Calculated properties

compound & system & functional & remark & binding energy of occupied level 15 (counted from the highest, with levels of like energy grouped) [eV] & binding energy of occupied level 16 (counted from the highest, with levels of like energy grouped) [eV] & binding energy of occupied level 17 (counted from the highest, with levels of like energy grouped) [eV] & binding energy of occupied level 18 (counted from the highest, with levels of like energy grouped) [eV] \\
\hline
gaseous Si(allyl)F3 & name: (allyl)trifluorosilane & G0W0@ωB97X-D3(BJ)//ωB97X-D3(BJ) & not checked against measurements & 23.0 & 25.7 & 37.7 & 38.5 \\